According to transition-state theory on r2SCAN+rVV10, the reaction C5H14NSi* + H2O → SiMe3(NMe2) + OH* at a full inhibitor layer of (dimethylamino)trimethylsilane (bound by SiMe3(NMe2) → SiC5H14N* + ½ H2; 1.8 per nm²) on bare Pt(111) (1.67 nm² cell, gas at 10 Pa) (remark: this method missed its lab check on layers' densities and losses; the loss may only thin the layer) has a log10 of the net rate per site in s⁻¹ at 150 °C, for this reaction in the absence of competing ones of -11.7, a log10 of the net rate per site in s⁻¹ at 250 °C, for this reaction in the absence of competing ones of -8.8, a log10 of the net rate per site in s⁻¹ at 350 °C, for this reaction in the absence of competing ones of -7.2 and a log10 of the net rate per site in s⁻¹ at 450 °C, for this reaction in the absence of competing ones of -6.1.
According to r2SCAN+rVV10, the band of the skeletal bend at N bonded to two C and Hf (mixed with the torsion of CH3 bonded to N; torsion of CH3 bonded to C; one mode per cell) at the reacting site before the step O-H* + O-Hf(NEtMe)3* → (O)2Hf(NEtMe)2* + HNEtMe (earlier: Hf(NEtMe)4 binds at O-H and loses NEtMe as HNEtMe) on amorphous SiO₂ surface with 4.1 OH groups per nm² (cell covering 1.5 square nanometres) (remark: one small patch, and a learned potential made the glass; less sure, as it couples to atoms that were held) has a portion of the band attributable to the stated motion of 27 %.
At the r2SCAN+rVV10 level, the reaction Si-C + CH3OH → Si-OCH3 + H-C of one molecule with one Si-C bond in hydrogenated amorphous silicon carbon nitride (SiCN:H) with 39 at.% H (model composition Si₃₆N₂₂C₂₈H₅₄) (one site picked for a low-lying TS, d(Si–C) = 1.92 Å, attacked Si bound to 2 N + 2 C, leaving C to 1 H + 3 Si, ∠Si–C–X = 93°, 102°, 146°) (remark: not checked against measurements; the glass is a bond-switching model) shows an insertion energy of the intact molecule from the gas phase to a site beside the bond in the empty glass of -0.59 eV.
At the r²SCAN level, chlorine substituting for silicon at the Σ5 (210)[001] symmetric tilt grain boundary in fluorite NiSi₂ (one solute per 1.30 nm² of boundary area) (remark: not checked against measurements) shows a lowest segregation energy, referenced to a substitutional site in bulk NiSi₂ (negative values favour segregation) of -2.02 eV.